DFT results

According to HSE06 on r2SCAN geometries, a Ga atom (bonded to 4 O at 1.79 to 1.90 Å) in InGaZnO4 in a low-density amorphous state at 5.53 g/cm³ (defect-free, quenched sample 3) (remark: such values missed their lab check; a learned potential made the glass) has a C_Q (e²qQ/h) of ⁷¹Ga of -17.6 MHz.